| compound | space group | system | theory | remark | result | expt. |
|---|---|---|---|---|---|---|
| MgZnO2 | R-3m | (10-10) surface, 5.3 Å film | HSE06@PBE | - | calculated E$_{gap}$ 2.7 eV | Mg0.5Zn0.5O (alloy): band gap = 4.5 eV (film, metastable solid solution) |
| delta-tungsten mononitride | - | - | PBE | doubtful: it includes the strain energy of another functional's geometry | E$_{form}$ -0.2 eV per atom | formation enthalpy = -24.5 kJ/mol, or -0.127 eV/atom (δ, WC-type, 298 K) |